compound; case; theory; smallest bond length d(Al–O) [Å]; longest Al–O bond length [Å]; distance from surface Al to the bonded N atom of the adsorbate [Å]
clean α-Al2O3(0001); "surface Al atom (bonded to 3 O, and to N of the adsorbate; 0.4 Å above the adsorbate-free surface's top heavy atom) beside intact adsorbed benzotriazole, 0.73 nm⁻² coverage"; r2SCAN+rVV10; 1.71; 1.73; 1.97